Calculated properties

Calculations on CsBiCdTe3 (Cmcm) with r2SCAN+rVV10 shifted to the HSE06 gap yield a refractive index at 589 nm for light polarized along a of 4.15, a nb(589 nm) of 3.42 and a n (E ∥ c, λ = 589 nm) of 5.36.

Calculations on Cs6MoP4 (P6_3mc) with r2SCAN+rVV10 shifted to the HSE06 gap yield an ordinary index no at 589 nm (E ⊥ c) of 2.99 and a n (E ∥ c, λ = 589 nm) of 3.18.

Calculations on MgNiCo5O12 (P1) with r2SCAN+U+rVV10 shifted to the HSE06 gap yield a refractive index at 589 nm normal to the ab plane of 2.53, a principal refractive index at 589 nm (28° from b) of 3.24 and a refractive index n at 58° from [100] (λ = 589 nm) of 3.26.

With r2SCAN+U shifted to the HSE06 gap, we obtain for Ba2MnO3 (C2/c) a refractive index n at 14° from [100] (λ = 589 nm) of 2.06, an index of refraction at 589 nm for light polarized 11° from the c-axis of 2.07 and a nb(589 nm) of 2.09.

Calculations on Li2La3AmSb2O12 (P1) with r2SCAN shifted to the HSE06 gap yield an index of refraction at 589 nm for light polarized 11° from the c-axis of 1.92, a principal refractive index at 589 nm (10° from b) of 1.93 and a refractive index n at 12° from [100] (λ = 589 nm) of 1.94.

With r2SCAN shifted to the HSE06 gap, we obtain for Tm2H4S (R-3m) an ordinary index no at 589 nm (E ⊥ c) of 3.22 and a n (E ∥ c, λ = 589 nm) of 2.63.

With r2SCAN shifted to the HSE06 gap+SOC, we obtain for CsLaMgI6 (P312) an ordinary index no at 589 nm (E ⊥ c) of 1.95 and a n (E ∥ c, λ = 589 nm) of 1.90.

With r2SCAN shifted to the HSE06 gap+SOC, we obtain for Ba8Bi5F (I-4) an ordinary index no at 589 nm (E ⊥ c) of 3.14 and a n (E ∥ c, λ = 589 nm) of 3.37.